DFT results

Crystal & Space group & Theory & Volumetric mass density [g/cm³] & Energy relative to competing phases [meV per atom] & Energy of cohesion [eV/atom] & Electronic density of states at the Fermi level N(E$_{F}$) [per eV per atom] \\
\hline
K$_{2}$NaTi$_{3}$Se$_{8}$ & R$\bar{3}$m & DFT (r2SCAN) & 3.78 & 78 & 3.90 & 0.34 \\